Calculated properties

## monoclinic hafnium(IV) oxide, nearest-neighbor O_i–Sn_Hf pair
HSE06 results
remark: the host may rearrange around Sn_Hf–O_i(-4); shallow levels aren't counted
lowest stable net charge: -4 e